- 1,2,4-triazole adsorbed on Si(100)-(2×1), with one OH and one H on each dimer, and every OH on the same side of the row, undissociated, 0.85 molecules/nm²: ωB97M-V//r2SCAN+rVV10 (remark: not checked against measurements) energy of adsorption, negative when adsorption is favorable -0.81 eV